Simulation summary

In2O3 in the amorphous phase, O atom (neighbours In at 2.11 Å (which has 5 O), In at 2.11 Å (5 O), In at 2.15 Å (5 O), In at 2.30 Å (5 O)), sample 3, generated by quenching, no defect introduced / r²SCAN ΔSCF (remark: not checked against measurements; a learned potential made the glass) / O 1s chemical shift in binding energy, referenced to the average of all O sites in the defect-free film: 0.70 eV
monoclinic ZrO2, Ta-on-Zr substitution, charge +1, atom: O with 1 Ta at 1.94 Å and 2 Zr at 2.15 to 2.23 Å, 1.9 Å from the defect / PBEsol ΔSCF on r²SCAN geometries (remark: such values missed their lab check) / O 1s XPS chemical shift vs. the equivalent site in the defect-free crystal: 0.60 eV / O 1s core-level shift with respect to the site-averaged pristine bulk value: 0.37 eV
Ga-Zn-O in the amorphous phase (Ga:Zn at. ratio 1:2), O atom (of a hydroxyl; neighbours Zn at 1.93 Å (which has 4 O), Zn at 2.01 Å (4 O); H at 0.970 Å; 0.97 Å from the defect) at interstitial H (charge +1; as a hydroxyl; nearest metals Zn at 2.5 Å, Zn at 2.7 Å, Zn at 2.8 Å, Ga at 2.8 Å and Ga at 3.1 Å) / LAK ΔSCF on r²SCAN geometries (remark: a learned potential made the glass; includes a lasting rearrangement of the glass; without the cell's charged background, about 0.2 eV higher per unit of positive charge) / O 1s chemical shift in binding energy, referenced to the average of all O sites in the defect-free film: 0.73 eV
amorphous multicomponent oxide with In, Ga and Zn cations in a mole ratio of 2:1:2, O atom (neighbours In at 2.11 Å (which has 6 O), In at 2.11 Å (6 O), In at 2.14 Å (5 O); 3.44 Å from the defect) at interstitial H (charge -1; as H on metal; nearest metals In at 1.9 Å, In at 2.0 Å, Zn at 3.1 Å, Zn at 3.2 Å and In at 3.3 Å) / r²SCAN ΔSCF (remark: not checked against measurements; a learned potential made the glass; the structure isn't a minimum in HSE06; usually not the lowest form at this charge; without the cell's charged background, about 0.2 eV higher per unit of positive charge) / O 1s chemical shift in binding energy, referenced to the average of all O sites in the defect-free film: -0.67 eV